Calculated properties

We ran r2SCAN+rVV10 on the band of the Mo-O stretch of O bonded to Mo and Ti (mixed with the symmetric Mo-O stretch of O bonded to Mo and two Ti; one mode per cell) at the reacting site after the step MoO2Cl2 → MoO2Cl* + Cl* on bare rutile TiO2(110) (in-plane cell area of 1.1 nm²) (remark: such values missed their lab check in r2SCAN+rVV10; the product may have lower forms) and found that its ω_harm is 770 cm⁻¹.
When SiCl4 adsorbed on Si-terminated tetragonal WSi2(112) precovered with 14.5 F per nm² (1.24 nm² cell) is calculated with r2SCAN+rVV10//rev-vdW-DF2 (remark: the same calculation in rev-vdW-DF2 missed its lab check on clean surfaces; the surface itself rearranges; the layer rearranges into a lower form than its reference; the layer has a lower arrangement that the search missed; may include a further rebuilding of the surface), the adsorption energy, with more negative values meaning stronger binding is -0.40 eV and the adsorption energy relative to that on the clean surface (positive = destabilized) is 0.02 eV.
When ZnTe (F-43m) with Cl on 1.56% of the Te sites (2.8×10²⁰ cm⁻³) (periodic array of neutral dopants, at the undoped r2SCAN+rVV10 lattice, site symmetry -43m) is calculated with r²SCAN (remark: not checked against measurements), the average bond length around Cl is 2.630 Å, the distance of Cl from the ideal lattice position is 0.00 Å and the average nearest-neighbor distance of the replaced atom in the undoped crystal is 2.633 Å.
We ran r²SCAN on an O vacancy holding one H in amorphous In-Zn oxide (In:Zn = 5:1) (Fermi level at the conduction-band minimum, relative to ½O2 and ½H2) (remark: a learned potential made the glass; not checked against measurements; some of its traps are shallow in r2SCAN, and may ionise in a larger cell; at some sites another trap is over 1 eV lower) and found that its formation energy standard deviation among defect sites, charge -1 is 0.55 eV.